{"formula": "Co2Pd2SiGe", "sg": "Pm, #6", "xc": "GGA-PBE", "density of states within about 0.4 eV of the Fermi level [states/eV per atom]": 0.662, "spin polarisation near the Fermi level [%]": -36.72, "largest spin moment on one atom [μB]": 0.797}
{"formula": "pyrochlore Lu2V2O7", "xc": "PBE+U", "formation energy [eV/atom]": -3.3}